First-principles data

RbZn₂BO₃Cl₂ in R32, at p = 3 GPa / r²SCAN (remark: without LO-TO splitting) / ω_max(Γ) 1287 cm⁻¹
SrSO4 in I41/amd / PET-OMAD-S (machine-learned potential) / isotropic shear modulus μ (Hill approximation) 20.68 GPa / Young's modulus E in the Hill approximation 56.16 GPa / elastic stiffness c11 121.1 GPa / elastic stiffness c12 10.44 GPa / elastic stiffness c13 41.77 GPa / elastic stiffness c33 192.7 GPa; vs measured: SrSO4 (celestite, Pnma): shear modulus 21.5 GPa (single crystal, 298 K, isotropic aggregate value)